Simulation summary

Formula & System & Theory & Remark & Fermi contact term for ⁶⁹Ga [MHz] & Anisotropic part (A∥ − a$_{iso}$)/2 of the ⁶⁹Ga hyperfine interaction [MHz] \\
\hline
hexagonal gallium nitride & Mn-vacancy pair (Mn$_{Ga}$–V$_{N}$), charge +1, spin 2, about Cs symmetry, nucleus: Ga with 3 N at 1.93 to 1.95 Å, 3.26 Å from the atom with the most spin, mean of 2 alike & r2SCAN on HSE06 geometries & the isotropic part lacks core polarization; in a test radical the isotropic part was over 25% off the all-electron value & 22.0 & 1.64 \\